Calculated properties

Within r2SCAN+rVV10, Co₂Cu₃Al₂ in R3m is found to have a mean density of states in a window of roughly ±0.2 eV centred on EF of 0.501 states/eV per atom, a spin polarisation in the vicinity of the Fermi level of -38.01 % and a largest single-site spin moment (m_max) of 2.002 Bohr magnetons.
a (110)-oriented CaSbO₄ surface in P1̄ (11.4 Å film) was studied in HSEsol, where its calculated direct band gap equals 4.215 eV.
Within rSCAN, the (010) surface of Pb5S3Te2 in R-3m (8.7 Å film) is found to have a calculated direct band gap of 1.460 eV.
a (010)-oriented Mo₃CoNi₂Si₃ surface in Imm2 (8.1 Å film) was studied in HSE06, where its mean density of states in a window of roughly ±0.2 eV centred on EF equals 0.304 states/eV per atom.